At the r2SCAN level, SrMnO3 in Pm-3m shows a crystallographic density D_x of 5.81 g cm⁻³, a ΔE vs. competing phases of 38 meV atom⁻¹ and a crystal binding energy relative to isolated atoms of 5.30 eV atom⁻¹.

According to r2SCAN, Pt15AgB16 in Cm has a bulk modulus K of 199 GPa.

According to r2SCAN, Nb24As24Te24F in Fmmm (spin-unpolarized) has a crystallographic density D_x of 7.60 g cm⁻³, a crystal binding energy relative to isolated atoms of 4.33 eV atom⁻¹ and a DOS(E_F) of 0.458 per eV per atom.

According to r2SCAN, ZrVMo in Imma has a crystal elongation from the Wulff construction of 1.01, a flatness of the equilibrium crystal shape of 1.03, a Wulff-shape surface energy Σγ_hkl A_hkl/ΣA_hkl of 2.44 J m⁻², an E_form (5 nm NP) of 0.225 eV atom⁻¹ and a degree of sphericity of the equilibrium crystal habit of 0.97.

According to r²SCAN+rVV10, Bi4Cu4Se9 in Pnma has a crystallographic density D_x of 7.37 g cm⁻³, a ΔE vs. competing phases of 24 meV atom⁻¹ and a crystal binding energy relative to isolated atoms of 3.31 eV atom⁻¹.

At the the study of a defect (r²SCAN+rVV10, against HSE06's band edges) level, Ni on Si's site in SiSeS in P21/c shows a defect formation energy (DFE) with E_F at the center of the band gap, under defect-favoring growth conditions of 1.72 eV.

At the r2SCAN level, Ni5Ga6 in P-3m1 shows a shear modulus G of 57 GPa and a modulus of elasticity of 151 GPa.

At the r2SCAN level, KGdMo2O8 in Pbcn shows a bulk modulus K of 34 GPa.

At the r2SCAN level, a neutral Rh vacancy in MgTiRh in P4/nmm (Rh-rich) shows an energy of formation of 2.68 eV.

According to r²SCAN+U, CuMnVO4 in Cmcm has a crystallographic density D_x of 4.79 g cm⁻³ and a ΔE vs. competing phases of 25 meV atom⁻¹.

According to r²SCAN+rVV10, MnSbSe4 in C2/m (remark: the magnetic order is undecided) has a maximum atomic magnetic moment μ_max of 3.16 Bohr magnetons, a saturation magnetization of 0.00 T, an abs((N_↑ − N_↓)/(N_↑ + N_↓)) at E_F of 0.00 % and a ferromagnetic stabilization energy relative to the lowest competing magnetic order of 0.0 meV per magnetic atom.

At the r2SCAN level, Au2GaBS4 in I-4 (remark: no self-trapped carrier was found) shows a stabilisation energy of the self-trapped hole relative to the delocalised hole of 0.00 eV.